First-principles data

CCSD(T)//ωB97X-D3(BJ) predicts that the gas-phase dissociative ionization e⁻ + TeI3 → TeI2 + I⁺ + 2 e⁻ (remark: not checked against measurements) has an Eth (thermochemical, 0 K) of 10.71 eV.

r2SCAN-D4//ωB97X-D3(BJ) predicts that the gas-phase dissociative ionization e⁻ + GeH3(NHMe) → GeH2(NHMe)⁺ + H + 2 e⁻ (remark: not checked against measurements) has an Eth (thermochemical, 0 K) of 9.95 eV.